gas-phase dissociation Si2H5(NiPr2)⁺ → SiH3SiHN(CH(CH3)2)2⁺ + H, parent molecule: (diisopropylamino)disilane by ωB97M-V//ωB97X-D3(BJ) (remark: not checked against measurements) → dissociation energy at 0 K 1.88 eV
diamond-cubic Ge, point defect Li_Ge, q = -3, Li displaced from the lattice site on relaxation, similar to a vacancy–interstitial complex by HSE06 (remark: rough, as its electronic state depends on the k-points; rough, as an atom is too loosely held to be harmonic) → smallest eigenvalue of the on-site force-constant matrix of Li 2.4 eV/Å², on-site force constant of Li along the intermediate principal axis 3.7 eV/Å², on-site force constant of Li along the stiffest direction 3.8 eV/Å²
a-Al2O3 slab with 7.2 surface OH per nm², reaction [C2H3O2]* + MoCp2H2 → H* + [C2H3O2]MoH(C5H5)2* (MoCp2H2 = bis(cyclopentadienyl)dihydridomolybdenum) at a full inhibitor layer of acetic acid (bound by AcOH + OH* → C2H3O2* + H2O; 5.4 per nm²), less one molecule per cell,, simulation cell cross-section 1.11 nm² by optB88-vdW//r2SCAN+rVV10 (remark: not checked against measurements; from a constrained structure, not a true saddle; one patch of a glass that a learned potential made; the reference layer relaxed to a lower form; the slab has a lower form) → transition-state energy referenced to the reactants at infinite separation 1.06 eV, barrier height measured from the adsorbed state 2.04 eV
Si(001)-2×1 surface without adsorbates, band of the bend of GeH bonded to three Si (2 modes per cell) at the reacting site after the step SiH2Cl2(g) → SiHCl2* + H* (at neighbouring atoms of two dimers in one row (bare Ge and bare Ge)), supercell cross-section 2.4 nm² by r2SCAN+rVV10 (remark: the product may have lower forms) → ω_harm (intensity-weighted mean) 574 cm^-1, harmonic band position after H → D exchange 409 cm^-1
Ru(0001), with a quarter layer of O in hcp hollows (2×2) versus amorphous HfO2 with 6.7 OH per nm², initial uptake of MoO2Cl2 with no inhibitor, precursor supplied at 10 Pa by transition-state theory on optB88-vdW//r2SCAN+rVV10 (no better than guessing on published processes) (remark: r2SCAN+rVV10 missed its lab check on sticking probabilities; first steps on ideal surfaces, not a film's selectivity; one patch of a glass that a learned potential made; this approach missed its lab check on selectivity; uptake on O-covered Ru may be too high) → log10 of the uptake rate on O-covered Ru over that on HfO2 (250 °C) 0.0, log10 of the uptake rate on O-covered Ru over that on HfO2 (400 °C) 0.0
electron-induced heterolytic cleavage C3F3 → CFCCF⁺ + F⁻ in the gas phase, parent molecule: trifluoropropargyl radical by r2SCAN-D4//ωB97X-D3(BJ) (remark: not checked against measurements) → 0 K thermochemical threshold energy 10.29 eV
m-HfO2, point defect Sn_Hf, defect charge -2, conc. 1E20 cm-3, w/o free-carrier scattering, directional avg. by HSE06 (partly with r2SCAN force constants) + T-matrix and Boltzmann transport (remark: the same calculation in r2SCAN missed its lab check on dopants that give free carriers; the host's anharmonic force constants fit less well than usual) → LTC at room temperature with the defect modelled solely by its mass difference ΔM 12.8 W/(m·K)
clean molybdenum (110) surface, ordered monolayer of the phosphonic acid C6H7O3P (R-PO(OH)2 → RPO3H* + ½ H2, R = phenyl), coverage 3.58 molecules nm⁻², 1 per surface cell by optB88-vdW on rev-vdW-DF2 geometries (remark: not checked against measurements) → ΔE_rxn per molecule (vs uncoated surface + gas, negative if favourable) -3.26 eV
aqueous cleavage of the Si-N bond of Si(NH2)2(OH)-NHSiH3 (a cluster model of silicon nitride) by water (helped by NH4⁺), explicit solvation by 3 further H2O, 1 mol dm⁻³ etchant, by an associative mechanism by ωB97M-V/SMD//B3LYP-D4 (remark: this method missed its lab check; ωB97M-V's Si-N barriers are far below those from measured etch rates) → Gibbs free energy of activation ΔG‡ at 25 °C for the greatest climb from the reactants or any previously reached minimum 43.6 kJ/mol, base-10 logarithm of the per-bond Eyring rate in s⁻¹ at 25 °C and an etchant concentration of 1 mol L⁻¹ 5.2, common logarithm of the per-bond second-order rate constant k2 in L mol⁻¹ s⁻¹ (Eyring theory, 25 °C, infinite dilution) 5.2
P63mc ZnO containing 2.6×10²¹ cm⁻³ of La_Zn substitutional defects (6.25% of Zn sites), periodic dopants in the neutral charge state, lattice vectors of the r2SCAN-relaxed undoped host, spin-orbit effects omitted by LAK on r2SCAN geometries (remark: the same calculation in HSE06 missed its lab check) → BM shift (undoped host, RBA, same electron density n) 1.965 eV, electron optical mass (pristine host, rigid-band model, same carrier concentration) 0.579 m0, unscreened plasma energy of the undoped host in the rigid-band approximation at the same electron concentration 2.51 eV
amorphous CaMgSi2O6, reaction Mg-O + H2O → Mg-OH + H-O of one molecule with one Mg-O bond, at one 2.01 Å bond picked as typical, with the attacked Mg bonded to 6 O, and the leaving O to 1 Si, 2 Mg and 1 Ca at angles of 100°, 110° and 126° to the bond by rev-vdW-DF2 on r2SCAN+rVV10 geometries (remark: barely checked against measurements; a learned potential made the glass; other bonds change too; probably about 0.2 eV too low, to judge by coupled cluster on molecules; the search is unsure in glasses with a metal; includes the molecule's move from another atom, where it may react more easily; the attacked bond doesn't fully break) → transition-state energy above the molecule's lowest state beside the bond 1.13 eV
amorphous Ga-Zn-O with Ga:Zn = 5:1, O atom (bonded to 2 Ga and 1 Zn; 3.12 Å from the defect) at interstitial H (charge -1; as H on metal; nearest metals Zn at 1.7 Å, Ga at 1.7 Å, Zn at 3.1 Å, Ga at 3.2 Å and Zn at 3.2 Å) by LAK on r2SCAN geometries (remark: such values missed their lab check; a learned potential made the glass; usually not the lowest form at this charge; includes a lasting rearrangement of the glass) → ¹⁷O QCC (C_Q) 5.36 MHz
CHC-covered Si-terminated Mo3Si(110), cell cross-section 1.35 nm^2 by rev-vdW-DF2 (remark: the surface itself rearranges) → work function at a coverage of 7.4 per nm² 4.14 eV, mean net charge per adsorbate from Bader analysis, coverage 7.4 per nm² -1.97 e, work function at a coverage of 8.1 per nm² 4.04 eV, mean net charge per adsorbate from Bader analysis, coverage 8.1 per nm² -1.88 e, work function at a coverage of 8.9 per nm² 3.87 eV, mean net charge per adsorbate from Bader analysis, coverage 8.9 per nm² -1.77 e
the gas-phase reaction GeCl3(OSiH3) → GeCl2(OSiH3) + Cl by PBE0-D3(BJ) → DH_298 (bond dissociation enthalpy) 372.9 kJ/mol, entropy of reaction at 298 K and 1 bar 135 J/(mol K)
Ag in place of one Si atom in the top plane of the Si-terminated NbSi2(10-12) surface by rev-vdW-DF2 (remark: this method missed its lab check on pure metals) → formation energy of substitutional Ag on the Si site (referenced to the elemental solids) 1.43 eV, solute segregation energy (zero at the corresponding site 4.1 Å deep, negative where this site is more stable) -0.95 eV
Mn adatom on a free-standing 1H-WSe2 monolayer with a V_Se2 column vacancy (top and bottom Se of the same column missing) by HSE06+rVV10 on r2SCAN+rVV10 geometries (remark: the same calculation in r2SCAN+rVV10 missed its lab check) → E_ads at the most favorable site, referenced to the isolated atom, positive for binding 2.43 eV, penetration transition-state energy vs. free atom 0.91 eV, energy of the most strongly bound site measured from the adatom state on the pristine sheet -2.16 eV, energy at the through-sheet saddle point with respect to an adatom on the defect-free sheet 1.18 eV
water attack facilitated by H3PO4(aq) on the SiN_x model cluster Si(NH2)2F-NH2 with rupture of the Si–N bond, explicit solvation by 3 further H2O, 1 mol dm⁻³ etchant, by an associative mechanism by PBE0-D3(BJ)/SMD//B3LYP-D4 (remark: this method missed its lab check; ωB97M-V's Si-N barriers are far below those from measured etch rates) → Gibbs free energy barrier at 25 °C (largest rise from the reactants or any preceding minimum, including off-path minima) 96.7 kJ/mol, base-10 logarithm of the per-bond Eyring rate in s⁻¹ at 25 °C and an etchant concentration of 1 mol L⁻¹ -4.2
amorphous InGaZnO4 of low density (5.24 g/cm³), In atom (neighbours O at 2.14, 2.16, 2.19, 2.22, 2.23 and 2.36 Å; nearest metal Ga at 3.00 Å; 4.99 Å from the defect) at an O vacancy (charge +1; the missing O was bonded to 1 In and 2 Zn; nearest metals Zn at 2.1 Å, Zn at 2.2 Å, In at 2.2 Å, Zn at 3.5 Å and In at 5.0 Å) by LAK on r2SCAN geometries (remark: not checked against measurements; a learned potential made the glass; the isotropic part lacks core polarization; this form is never the stable one in HSE06) → A_iso(¹¹⁵In) 261 MHz, smallest-magnitude eigenvalue of the In-115 hyperfine matrix 256 MHz, ¹¹⁵In hyperfine coupling tensor principal component (intermediate in magnitude) 257 MHz, ¹¹⁵In hyperfine interaction along the principal axis of strongest coupling 270 MHz
β-Si3N4(0001) with 6.0 OH and 6.0 NH per nm², carrying the product of Ru(dmbd)(CO)3 → Ru(dmbd)(CO)2* + CO, reaction Ru(dmbd)(CO)2* + H2 → Ru(dmbd)(CO)(H2)* + CO, in-plane cell area 1.50 nm², pressure of the gas 10 Pa by transition-state theory on HSE06-D3(BJ)//r2SCAN+rVV10 (remark: not checked against measurements; the adsorbed and transition states count from slightly different forms of the surface; the reference surface relaxed to a lower form; the slab has a lower form) → base-10 logarithm of the per-site net rate in s⁻¹ at 150 °C, assuming no competing reactions -15.5, base-10 logarithm of the per-site net rate in s⁻¹ at 250 °C, assuming no competing reactions -11.9, base-10 logarithm of the per-site net rate in s⁻¹ at 350 °C, assuming no competing reactions -9.5, base-10 logarithm of the per-site net rate in s⁻¹ at 450 °C, assuming no competing reactions -7.7
TiN(111) ending in a complete oxygen layer at the would-be nitrogen sites, with every third O atom bonded to H, reaction O-H* + HfCp(NMe2)3 → O-Hf(C5H5)(NMe2)2* + HNMe2 (with further changes of bonds; HfCp(NMe2)3 = (cyclopentadienyl)tris(dimethylamido)hafnium), in-plane cell area 0.93 nm², pressure of the gas 10 Pa by transition-state theory on optB88-vdW//r2SCAN+rVV10 (remark: r2SCAN+rVV10 missed its lab check on sticking probabilities; an upper limit; no saddle was found) → log10 of the reaction probability at 250 °C 0.0
Al(100) surface carrying 3.1 adsorbed chlorine atoms per nm², with no termination before adsorption, removal of one surface atom as AlCl3(g), 1.27 nm^2 surface supercell by rev-vdW-DF2//r2SCAN+rVV10 (remark: not checked against measurements; a rebuilt layer, which a real surface needn't reach; an upper bound) → E_removal (easiest site found, any ligands from the surface) 1.55 eV
the reaction Ti(CH3)Cl* → TiCl* + CH3* on Si-terminated C54-TiSi2(111) by harmonic transition-state theory on RPBE//rev-vdW-DF2 → log10 k_fwd (s⁻¹) at 200 °C 13.0, log10 k_fwd (s⁻¹) at 300 °C 13.0, log10 k_fwd (s⁻¹) at 400 °C 13.0, log10 of the reverse reaction rate per site in s⁻¹ at unit coverages and 300 °C 9.0
hydroxylated MgO(111) with a bridging OH surface density of 13.1 per nm², reaction OH* + aniline → NHPh* + H2O (surface group's replacement), periodic surface cell, 0.91 nm² by r2SCAN+rVV10 (remark: not checked against measurements; the product isn't quite the equation's) → energy of reaction between isolated reactants and isolated products 1.03 eV, reaction energy from separated reactants to adsorbed products, before desorption 1.92 eV
gas-phase dissociation ClO2F⁻ (much stretched) → ClO2 + F⁻ by ωB97M-V//ωB97X-D3(BJ) (remark: not checked against measurements) → dissociation energy at 0 K 1.10 eV